Simulation summary

Compound, System, Theory, Remark, Result
NH* dissociation into H* and N* on Rh(111) with 7.9 preadsorbed NH per nm², 1.01 nm² cell, harmonic transition-state theory on r2SCAN+rVV10//rev-vdW-DF2, "the same calculation in rev-vdW-DF2 missed its lab check on clean surfaces' barriers; the layer rearranges into a higher form than its reference, and a lower one may exist; the slab's lower magnetic state isn't used", "decadic logarithm of the forward rate coefficient in s⁻¹ at 200 °C 1.8; decadic logarithm of the forward rate coefficient in s⁻¹ at 300 °C 3.8; decadic logarithm of the forward rate coefficient in s⁻¹ at 400 °C 5.3; 300 °C reverse rate constant per site at unit coverages, log10(k/s⁻¹) 4.8"
dissociation of adsorbed CHC(O)CHC(C)O into adsorbed CC(O)CHC(C)O and H on Mo(111), -, harmonic transition-state theory on rev-vdW-DF2, this method missed its lab check on barriers, "decadic logarithm of the forward rate coefficient in s⁻¹ at 200 °C 5.3; decadic logarithm of the forward rate coefficient in s⁻¹ at 300 °C 6.7; decadic logarithm of the forward rate coefficient in s⁻¹ at 400 °C 7.7; 300 °C reverse rate constant per site at unit coverages, log10(k/s⁻¹) 6.3"
cleavage of CH3 from Si(CH3)3(OC(CH3)(CHC(CH3)(O))) to form Si(CH3)2(OC(CH3)(CHC(CH3)(O))) on Ru(0001) (reactant and both products adsorbed), -, harmonic transition-state theory on optB88-vdW//rev-vdW-DF2, the same calculation in rev-vdW-DF2 missed its lab check on barriers, "decadic logarithm of the forward rate coefficient in s⁻¹ at 200 °C 1.6; decadic logarithm of the forward rate coefficient in s⁻¹ at 300 °C 3.4; decadic logarithm of the forward rate coefficient in s⁻¹ at 400 °C 4.7; 300 °C reverse rate constant per site at unit coverages, log10(k/s⁻¹) 0.2; log10 of the reactive sticking coefficient at 300 °C 0.0"
reaction Ir(acac)3* → Ir(CH3C(O)CC(CH3)O)(acac)2* + H* on Ir(111) precovered with 7.4 Si per nm², "1.61 nm² cell, acac: acetylacetonate", harmonic transition-state theory on RPBE//rev-vdW-DF2, "may be too fast, as any rise to the separated fragments isn't counted", decadic logarithm of the forward rate coefficient in s⁻¹ at 200 °C 5.8; decadic logarithm of the forward rate coefficient in s⁻¹ at 300 °C 7.1; decadic logarithm of the forward rate coefficient in s⁻¹ at 400 °C 8.1; log10 of the reactive sticking coefficient at 300 °C -12.6
"*SiBr2I → *SiBrI + *Br on t-MoSi2(112) (tetragonal phase, Si-terminated)", -, harmonic transition-state theory on r2SCAN+rVV10//rev-vdW-DF2, the same calculation in rev-vdW-DF2 missed its lab check on barriers; the saddle has no imaginary mode on a rigid slab, "decadic logarithm of the forward rate coefficient in s⁻¹ at 200 °C 11.1; decadic logarithm of the forward rate coefficient in s⁻¹ at 300 °C 11.4; decadic logarithm of the forward rate coefficient in s⁻¹ at 400 °C 11.5; 300 °C reverse rate constant per site at unit coverages, log10(k/s⁻¹) 6.9"
surface decomposition of AlH2I* to AlHI* + H* on the Al termination of θ-CuAl2(001), -, harmonic transition-state theory on rev-vdW-DF2, this method missed its lab check on barriers, "decadic logarithm of the forward rate coefficient in s⁻¹ at 200 °C 8.6; decadic logarithm of the forward rate coefficient in s⁻¹ at 300 °C 9.4; decadic logarithm of the forward rate coefficient in s⁻¹ at 400 °C 10.0; 300 °C reverse rate constant per site at unit coverages, log10(k/s⁻¹) 10.3; log10 of the reactive sticking coefficient at 300 °C 0.0"